DFT results

monoclinic Ge$_{4}$La$_{3}$Pd$_{7}$ (#12) by r2SCAN meta-GGA -> ω$_{log}$ (r2SCAN) 10.1 meV, clean-limit London penetration depth (r2SCAN) 90 nm, clean-limit coherence length (r2SCAN) 350 nm, electron–phonon coupling constant times mean square phonon energy in r2SCAN 81 meV²